DFT-HSE06 gives CuCrO4 (space group Cmcm) a strongest Raman line above 50 cm⁻¹ in HSE06 of 1065 cm⁻¹, a scattering efficiency of the strongest Raman line above 50 cm⁻¹ in HSE06 of 428.4 10⁻⁹ per cm and steradian, a scattering efficiency of all the Raman lines above 50 cm⁻¹, longitudinal ones aside, in HSE06 of 1651.3 10⁻⁹ per cm and steradian, a share of the strongest Raman line in the spectrum's area, in HSE06 of 26 % and a highest vibration at Γ, without the longitudinal shift, in HSE06 of 1079 cm⁻¹.
DFT-HSE06 gives thortveitite (Sc₂Si₂O₇) (remark: with a line 98% as strong at 422 cm⁻¹) a strongest Raman line above 50 cm⁻¹ in HSE06 of 440 cm⁻¹.
DFT-HSE06 gives monoclinic TiSi₂O₆ (space group C2/c) (remark: with a line 71% as strong at 359 cm⁻¹) a strongest Raman line above 50 cm⁻¹ in HSE06 of 501 cm⁻¹.
DFT-HSE06 gives trigonal CaZn₂N₂ (space group P-3m1) (remark: with a line 94% as strong at 161 cm⁻¹) a strongest Raman line above 50 cm⁻¹ in HSE06 of 419 cm⁻¹.
DFT-HSE06 gives tetragonal Ga₂SiTe (space group I-42d) a strongest Raman line above 50 cm⁻¹ in HSE06 of 336 cm⁻¹, a scattering efficiency of the strongest Raman line above 50 cm⁻¹ in HSE06 of 1992.6 10⁻⁹ per cm and steradian, a scattering efficiency of all the Raman lines above 50 cm⁻¹, longitudinal ones aside, in HSE06 of 5144.8 10⁻⁹ per cm and steradian, a share of the strongest Raman line in the spectrum's area, in HSE06 of 39 % and a highest vibration at Γ, without the longitudinal shift, in HSE06 of 410 cm⁻¹.
DFT-HSE06 predicts that tetragonal MgTa₂O₆ (space group P4₂/mnm) has a strongest Raman line above 50 cm⁻¹ in HSE06 of 704 cm⁻¹, a scattering efficiency of the strongest Raman line above 50 cm⁻¹ in HSE06 of 122.2 10⁻⁹ per cm and steradian, a scattering efficiency of all the Raman lines above 50 cm⁻¹, longitudinal ones aside, in HSE06 of 419.9 10⁻⁹ per cm and steradian, a share of the strongest Raman line in the spectrum's area, in HSE06 of 29 % and a highest vibration at Γ, without the longitudinal shift, in HSE06 of 903 cm⁻¹.
DFT-HSE06 gives orthorhombic Rb₂Pt(CN)₄ (space group Imma) (remark: relaxed again to an a axis 8% longer than its try's, with a line 68% as strong at 2267 cm⁻¹) a strongest Raman line above 50 cm⁻¹ in HSE06 of 61 cm⁻¹.
DFT-HSE06 gives ZnInAlO4 (space group Cmcm) (remark: with a line 84% as strong at 316 cm⁻¹) a strongest Raman line above 50 cm⁻¹ in HSE06 of 553 cm⁻¹.